Simulation summary

Compound	Space group	Case	Functional	Result
Ca2InAlS5	Cmc21	-	r2SCAN shifted to the HSE06 gap	direct optical absorption onset E_onset at 1 μm⁻¹ 3.25 eV; computed onset energy in excess of the band gap Eg 0.19 eV; direct optical absorption onset E_onset at 10 μm⁻¹ 3.58 eV; absorption coefficient at 589 nm from direct transitions 0.00 per μm; ideal solar conversion efficiency of a 0.5 micron thick PV cell without phonon-assisted absorption 2.5 %
MnCr2WO8	No. 65	-	HSE06 hybrid DFT	computed minimum direct energy gap 1.71 eV; computed energy gap including spin-orbit interaction 1.68 eV
Ge2I3Br	No. 12	-	r2SCAN+rVV10	ΔHf -0.36 eV/atom
ZnP3O9	No. 9	-	r2SCAN meta-GGA	Zn local moment 0.08 μB
EuNpP2	No. 166	237Np Mössbauer spectroscopy	r2SCAN meta-GGA	Np isomer shift δ (vs. NpAl2) 5 mm/s
CsTiSbO4	P21/m	-	HSE06 hybrid DFT	computed bandgap energy 4.33 eV
Sr2Ir4ZnSn3	No. 115	-	r2SCAN meta-GGA	magnitude of the Zn quadrupole coupling constant 3.59 MHz; highest zero-field quadrupole resonance frequency of the Zn nuclei 1.08 MHz
HgTl2S	No. 160	-	r2SCAN+rVV10	imaginary part of the interband dielectric function at 3 eV 14; imaginary part of the interband dielectric function at 5 eV 5.8